Simulation summary

Q: What does r2SCAN give for an O vacancy with added 2 H near the interface of Al-doped HfO2/SiO2 on Si(001) (0.5 Å into the amorphous SiO2 from interface 2, the first interface of SiO2 with HfO2) (remark: one site in one model; not checked against measurements)?
A: The binding energy (positive if bound) relative to 2 separate atoms of interstitial H 2.4 Å into the amorphous SiO2 (Fermi level at the VBM of Si) is 0.00 eV.